At the TASK level, near-interfacial V_O in an amorphous HfO₂/In₂O₃ bilayer, both layers amorphous (6.5 Å from interface 2 in a-In₂O₃, coordinated by 4 In) (remark: one site in one model; shallow levels aren't counted; a lower structure may be missing) shows an equilibrium charge state for E_F = E_VBM of a-In₂O₃ of 2 e and a stable defect charge for the Fermi level at the bottom of the conduction band of amorphous In₂O₃ of 0.00 e.